Calculated properties

## P-doped 2H-WS2 (P63/mmc) with 1% of S sites substituted (3.7×10²⁰ cm⁻³), bulk layered crystal, periodic array of neutral dopants, at the undoped r2SCAN+rVV10 lattice, no spin-orbit coupling
TASK on r²SCAN+rVV10 geometries results
remark: not checked against measurements
doped-to-undoped band velocity ratio at the Fermi surface, corrected for supercell band folding: 0.97
unfolded spectral weight at the Fermi level: 83 %
proportion of the band's wavefunction weight on P sites at E = EF: 4.0 %
projection of the pristine host band onto the atom the dopant replaces, at the Fermi surface: 0.3 %

## cerium-doped SnO2 (space group P42/mnm) with 6.25% of the tin substituted (1.7×10²¹ dopant atoms/cm³), periodic array of neutral dopants, at the undoped r2SCAN lattice, no spin-orbit coupling
TASK on r²SCAN geometries results
remark: not checked against measurements
v_doped/v_undoped (conduction band velocity, supercell folding corrected, at the filling level for one electron per dopant): 0.99
Bloch character of the unfolded conduction band at the filling level for one electron per dopant atom: 82 %
relative Ce weight in conduction-band states at the one-electron-per-dopant filling level: 3.4 %
host CB weight on the substitution site before doping (at EF for one electron per dopant): 3.3 %

## germanium-doped 4H-SiC (P6_3mc) containing 1.0×10²¹ cm⁻³ of substitutional Ge_Si (2.08% of that sublattice), periodic array of neutral dopants, site beside 4 C (hexagonal), at the undoped r2SCAN lattice, site symmetry 3m, no spin-orbit coupling
TASK on r²SCAN geometries results
remark: not checked against measurements; another form is close in energy, and other methods may prefer it
v_doped/v_undoped (conduction band velocity, supercell folding corrected, at the filling level for one electron per dopant): 0.99
Bloch character of the unfolded conduction band at the filling level for one electron per dopant atom: 99 %
relative Ge weight in conduction-band states at the one-electron-per-dopant filling level: 1.2 %
host CB weight on the substitution site before doping (at EF for one electron per dopant): 1.5 %

## ZnO (P63mc) with F on 2.78% of the O sites (1.2×10²¹ cm⁻³), periodic array of neutral dopants, at the undoped r2SCAN lattice, no spin-orbit coupling
LAK on r²SCAN geometries results
remark: not checked against measurements
doped-to-undoped band velocity ratio at the Fermi surface, corrected for supercell band folding: 0.99
unfolded spectral weight at the Fermi level: 98 %
proportion of the band's wavefunction weight on F sites at E = EF: 0.9 %
projection of the pristine host band onto the atom the dopant replaces, at the Fermi surface: 1.5 %

## bulk InAs (F-43m) in which P substitutes for 6.25% of the As (N_P = 1.1×10²¹ cm⁻³), periodic array of neutral dopants, at the undoped r2SCAN+rVV10 lattice, no spin-orbit coupling
DFT-r2SCAN results
remark: not checked against measurements
v_doped/v_undoped (conduction band velocity, supercell folding corrected, at the filling level for one electron per dopant): 1
Bloch character of the unfolded conduction band at the filling level for one electron per dopant atom: 100 %
relative P weight in conduction-band states at the one-electron-per-dopant filling level: 3.2 %
host CB weight on the substitution site before doping (at EF for one electron per dopant): 2.8 %

## tellurium-doped P6₃mc GaN with 2.08% substitution on the nitrogen sublattice (9.2×10²⁰ dopant atoms/cm³), periodic array of neutral dopants, at the undoped r2SCAN lattice, no spin-orbit coupling
TASK on r²SCAN geometries results
remark: not checked against measurements
doped-to-undoped band velocity ratio at the Fermi surface, corrected for supercell band folding: 0.97
unfolded spectral weight at the Fermi level: 87 %
proportion of the band's wavefunction weight on Te sites at E = EF: 0.5 %
projection of the pristine host band onto the atom the dopant replaces, at the Fermi surface: 1.3 %

## hexagonal GaN (P63mc) with Be substituting for 2.78% of the Ga atoms (1.2×10²¹ cm⁻³), periodic array of neutral dopants, at the undoped r2SCAN lattice, no spin-orbit coupling
LAK on r²SCAN geometries results
remark: not checked against measurements
doped-to-undoped band velocity ratio at the Fermi surface, corrected for supercell band folding: 0.98
unfolded spectral weight at the Fermi level: 90 %
proportion of the band's wavefunction weight on Be sites at E = EF: 0.6 %
projection of the pristine host band onto the atom the dopant replaces, at the Fermi surface: 0.7 %

## Si (Fd-3m) substitutionally doped with 1.5×10²¹ cm⁻³ In (3.12 at.%), periodic array of neutral dopants, at the undoped r2SCAN lattice, no spin-orbit coupling
HSE06 on r²SCAN geometries results
remark: not checked against measurements; the mass is rough, as the band is strongly mixed
doped-to-undoped band velocity ratio at the Fermi surface, corrected for supercell band folding: 1

## Ge (Fd-3m) with In on 0.781% of the Ge sites (3.4×10²⁰ cm⁻³), periodic array of neutral dopants, at the undoped r2SCAN lattice, no spin-orbit coupling, conduction band edge taken at L
LAK on r²SCAN geometries results
remark: not checked against measurements
doped-to-undoped band velocity ratio at the Fermi surface, corrected for supercell band folding: 0.97
unfolded spectral weight at the Fermi level: 88 %
proportion of the band's wavefunction weight on In sites at E = EF: 3.6 %
projection of the pristine host band onto the atom the dopant replaces, at the Fermi surface: 0.8 %

## bulk SiGe (F-43m) in which Ga substitutes for 6.25% of the Ge (N_Ga = 1.5×10²¹ cm⁻³), ordered alloy, periodic array of neutral dopants, at the undoped r2SCAN lattice, no spin-orbit coupling
HSE06 on r²SCAN geometries results
remark: not checked against measurements
doped-to-undoped band velocity ratio at the Fermi surface, corrected for supercell band folding: 1.01
unfolded spectral weight at the Fermi level: 87 %
proportion of the band's wavefunction weight on Ga sites at E = EF: 7.5 %
projection of the pristine host band onto the atom the dopant replaces, at the Fermi surface: 3.7 %

## bulk Si (Fd-3m) containing C_Si defects at a site fraction of 0.463% (2.3×10²⁰ cm⁻³), periodic array of neutral dopants, at the undoped r2SCAN lattice, no spin-orbit coupling
LAK on r²SCAN geometries results
remark: not checked against measurements
v_doped/v_undoped (conduction band velocity, supercell folding corrected, at the filling level for one electron per dopant): 0.98
Bloch character of the unfolded conduction band at the filling level for one electron per dopant atom: 97 %
relative C weight in conduction-band states at the one-electron-per-dopant filling level: 0.9 %
host CB weight on the substitution site before doping (at EF for one electron per dopant): 0.5 %

## 4H-SiC (P63mc) with Al on 6.25% of the C sites (3.0×10²¹ cm⁻³), periodic array of neutral dopants, site beside 4 Si (hexagonal), at the undoped r2SCAN lattice, site symmetry 3m, no spin-orbit coupling
LAK on r²SCAN geometries results
remark: not checked against measurements; another form is close in energy, and other methods may prefer it
band velocity relative to the undoped band's (corrected for the array's band folding, valence band, at the level that one hole per dopant would reach): 0.76
unfolded valence-band spectral weight retained at the filling level for one hole per dopant atom: 64 %
share of the band on Al (valence band, at the level that one hole per dopant would reach): 0.2 %
share of the band on the replaced atom before doping (valence band, at the level that one hole per dopant would reach): 4.6 %

## indium-doped 4H-SiC (P6_3mc) containing 3.0×10²¹ cm⁻³ of substitutional In_C (6.25% of that sublattice), periodic array of neutral dopants, site beside 4 Si (hexagonal), at the undoped r2SCAN lattice, site symmetry 3m, no spin-orbit coupling
DFT-r2SCAN results
remark: not checked against measurements; another form is close in energy, and other methods may prefer it
band velocity relative to the undoped band's (corrected for the array's band folding, valence band, at the level that one hole per dopant would reach): 0.74
unfolded valence-band spectral weight retained at the filling level for one hole per dopant atom: 64 %
share of the band on In (valence band, at the level that one hole per dopant would reach): 0.3 %
share of the band on the replaced atom before doping (valence band, at the level that one hole per dopant would reach): 4.6 %

## Cd-substituted GaAs (F-43m, 3.12% Cd occupancy on the Ga site, 6.9×10²⁰ cm⁻³), periodic array of neutral dopants, at the undoped r2SCAN lattice, no spin-orbit coupling
HSE06 on r²SCAN geometries results
remark: not checked against measurements
doped-to-undoped band velocity ratio at the Fermi surface, corrected for supercell band folding: 0.99
unfolded spectral weight at the Fermi level: 88 %
proportion of the band's wavefunction weight on Cd sites at E = EF: 3.5 %
projection of the pristine host band onto the atom the dopant replaces, at the Fermi surface: 0.9 %

## Mg-substituted GaAs (F-43m, 3.7% Mg occupancy on the Ga site, 8.1×10²⁰ cm⁻³), periodic array of neutral dopants, at the undoped r2SCAN lattice, no spin-orbit coupling
HSE06 on r²SCAN geometries results
remark: not checked against measurements
doped-to-undoped band velocity ratio at the Fermi surface, corrected for supercell band folding: 0.96
unfolded spectral weight at the Fermi level: 94 %
proportion of the band's wavefunction weight on Mg sites at E = EF: 0.8 %
projection of the pristine host band onto the atom the dopant replaces, at the Fermi surface: 1.0 %

## indium-doped 4H-SiC (P6_3mc) containing 1.0×10²¹ cm⁻³ of substitutional In_Si (2.08% of that sublattice), periodic array of neutral dopants, site beside 4 C (hexagonal), at the undoped r2SCAN lattice, site symmetry 3m, no spin-orbit coupling
DFT-r2SCAN results
remark: not checked against measurements; another form is close in energy, and other methods may prefer it; the mass is rough, as the band is strongly mixed
doped-to-undoped band velocity ratio at the Fermi surface, corrected for supercell band folding: 0.73

## SiGe (F-43m) with N on 0.926% of the Si sites (2.2×10²⁰ cm⁻³), ordered alloy, periodic array of neutral dopants, at the undoped r2SCAN lattice, no spin-orbit coupling
DFT-r2SCAN results
remark: not checked against measurements
v_doped/v_undoped (conduction band velocity, supercell folding corrected, at the filling level for one electron per dopant): 0.96
Bloch character of the unfolded conduction band at the filling level for one electron per dopant atom: 96 %
relative N weight in conduction-band states at the one-electron-per-dopant filling level: 0.9 %
host CB weight on the substitution site before doping (at EF for one electron per dopant): 0.4 %

## molybdenum-doped SnO2 (space group P42/mnm) with 6.25% of the tin substituted (1.7×10²¹ dopant atoms/cm³), periodic array of neutral dopants, at the undoped r2SCAN lattice, no spin-orbit coupling
TASK on r²SCAN geometries results
remark: not checked against measurements
v_doped/v_undoped (conduction band velocity, supercell folding corrected, at the filling level for one electron per dopant): 0.90
Bloch character of the unfolded conduction band at the filling level for one electron per dopant atom: 84 %
relative Mo weight in conduction-band states at the one-electron-per-dopant filling level: 5.8 %
host CB weight on the substitution site before doping (at EF for one electron per dopant): 3.3 %

## hexagonal ZnO (P63mc) with F substituting for 6.25% of the O atoms (2.6×10²¹ cm⁻³), periodic array of neutral dopants, at the undoped r2SCAN lattice, no spin-orbit coupling
DFT-r2SCAN results
remark: not checked against measurements
doped-to-undoped band velocity ratio at the Fermi surface, corrected for supercell band folding: 0.98
unfolded spectral weight at the Fermi level: 96 %
proportion of the band's wavefunction weight on F sites at E = EF: 2.6 %
projection of the pristine host band onto the atom the dopant replaces, at the Fermi surface: 3.7 %

## GaAs (F-43m) with Si on 6.25% of the Ga sites (1.4×10²¹ cm⁻³), periodic array of neutral dopants, at the undoped r2SCAN lattice, no spin-orbit coupling
TASK on r²SCAN geometries results
remark: not checked against measurements
doped-to-undoped band velocity ratio at the Fermi surface, corrected for supercell band folding: 1
unfolded spectral weight at the Fermi level: 91 %
proportion of the band's wavefunction weight on Si sites at E = EF: 6.9 %
projection of the pristine host band onto the atom the dopant replaces, at the Fermi surface: 3.9 %

## InGaZnO4 (R3m) with Sb on 25% of the Zn sites (3.1×10²¹ cm⁻³), crystal with Ga and Zn in separate layers, periodic array of neutral dopants, at the undoped r2SCAN lattice, site symmetry m, no spin-orbit coupling
LAK on r²SCAN geometries results
remark: not checked against measurements; its carriers are neither clearly free nor bound
v_doped/v_undoped (conduction band velocity, supercell folding corrected, at the filling level for one electron per dopant): 0.82
Bloch character of the unfolded conduction band at the filling level for one electron per dopant atom: 63 %
relative Sb weight in conduction-band states at the one-electron-per-dopant filling level: 13 %
host CB weight on the substitution site before doping (at EF for one electron per dopant): 2.0 %

## C-substituted Si3Ge (P-4m2, 0.694% of Si atoms replaced, dopant density 2.5×10²⁰ cm⁻³), ordered alloy, periodic array of neutral dopants, site beside 4 Si, at the undoped r2SCAN lattice, site symmetry -42m, no spin-orbit coupling
LAK on r²SCAN geometries results
remark: not checked against measurements; another form is close in energy, and other methods may prefer it
v_doped/v_undoped (conduction band velocity, supercell folding corrected, at the filling level for one electron per dopant): 1.01
Bloch character of the unfolded conduction band at the filling level for one electron per dopant atom: 99 %
relative C weight in conduction-band states at the one-electron-per-dopant filling level: 0.0 %
host CB weight on the substitution site before doping (at EF for one electron per dopant): 0.3 %

## bulk Ge (Fd-3m) containing P_Ge defects at a site fraction of 1.56% (6.8×10²⁰ cm⁻³), periodic array of neutral dopants, at the undoped r2SCAN lattice, no spin-orbit coupling, conduction band edge taken at L
TASK on r²SCAN geometries results
remark: not checked against measurements
doped-to-undoped band velocity ratio at the Fermi surface, corrected for supercell band folding: 0.96
unfolded spectral weight at the Fermi level: 87 %
proportion of the band's wavefunction weight on P sites at E = EF: 7.0 %
projection of the pristine host band onto the atom the dopant replaces, at the Fermi surface: 1.6 %

## Ga-substituted SiGe (F-43m, 1.56% Ga occupancy on the Ge site, 3.7×10²⁰ cm⁻³), ordered alloy, periodic array of neutral dopants, at the undoped r2SCAN lattice, no spin-orbit coupling
LAK on r²SCAN geometries results
remark: not checked against measurements
doped-to-undoped band velocity ratio at the Fermi surface, corrected for supercell band folding: 0.98
unfolded spectral weight at the Fermi level: 94 %
proportion of the band's wavefunction weight on Ga sites at E = EF: 2.9 %
projection of the pristine host band onto the atom the dopant replaces, at the Fermi surface: 0.9 %